At the HSE06 level, NaAlSiSe4 in I-4 shows an energy of formation of -0.90 eV per atom. According to PBEsol, BaSrNBr in R3m has a computed band gap of 1.73 eV. According to PET-MAD-S 1.6+D3(BJ) (machine-learned potential), GaAlPAs in R3m (under uniaxial strain of -2% in the [0001] direction) has an energy relative to the unstrained cell of 3.722 meV/atom and a uniaxial stress, positive in tension of -2.833 GPa. According to PBEsol, BeZn5Se6 in P3m1 has an elastic constant C13 of 38.33 GPa, an elastic constant C33 of 134.6 GPa, an elastic constant C44 of 25.32 GPa, a Poisson's ratio (Hill average) of 0.304, a longitudinal speed of sound in a polycrystal of 4.520 km/s and a transverse speed of sound in a polycrystal of 2.400 km/s. According to HISS, LuSc3B8 in P6/mmm has a computed band gap of 0.00 eV. At the PBEsol level, ZnFeSb in P4/nmm (remark: without LO-TO splitting) shows a top optical phonon of 263 cm⁻¹. At the PBEsol level, Lu2CuAl3 in Cm shows a volume of 18.7 Å³ per atom. At the WC level, V4AlZn5 in P1 (remark: doubtful: it includes the strain energy of another functional's geometry) shows an energy of mixing from V2Al3 and V2Zn3 in the C2/m structure of -3.696 meV/atom. According to LDA, Cd2Mg2SeTe3 in Pmm2 has a computed band gap of 1.02 eV. According to SCAN, BAl3Sb4 in P-4m2 has a mean electron mass of 0.13 electron masses. At the r²SCAN level, Hg2ZnSSe2 in Imm2 shows a lowest optical phonon at the zone centre (negative if imaginary) of 19.96 cm⁻¹. At the PET-MAD-S 1.6 (machine-learned potential) level, Ti6PtGa in Pm-3 shows an energy of formation of -0.51 eV per atom. According to HSE06, CsLiCdTe2 in I-4m2 has a lattice constant a of 4.664 Å, a lattice constant c of 15.89 Å, a density of 4.876 g/cm³, a mean distance to the nearest neighbour of 3.096 Å and a mean distance from Te to its 4 nearest neighbours of 2.862 Å. At the PET-OMAD-S (machine-learned potential) level, AuAl in Pm-3m shows a volume of 16.0 Å³ per atom. According to HSEsol, Pt3Au in P-6m2 has a density of states within about 0.2 eV of the Fermi level of 0.826 states/eV per atom and a mean Fermi velocity of 5.439 10⁵ m/s. At the PBEsol+DMFT level, Ti2CuAl3 in R-3m (biaxially strained by +0.75% in the (11-20) plane) shows a largest lasting moment of a d shell in the paramagnet of 0.389 μB, a largest instantaneous moment of a d shell of 1.686 μB and a mass enhancement of the quasiparticles of 1.301.